Task: estimate the CCSD(T)//ωB97X-D3(BJ) result for the gas-phase dissociative ionization e⁻ + HNsBu2 → CH3CH2CH(CH3)NHC(CH3)CH2CH3 + H⁺ + 2 e⁻ (parent molecule: di-sec-butylamine).
Answer: thermochemical threshold E<sub>th</sub>(0 K) 17.45 eV